- β-ruthenium tetraphosphide, (001) surface plane, 11.7 Å thick film: r²SCAN valence band maximum below the vacuum level 5.13 eV
- TiSiC2 in R3m, (11-20) surface plane, 9.5 Å thick film: PBEsol valence band maximum below the vacuum level 4.29 eV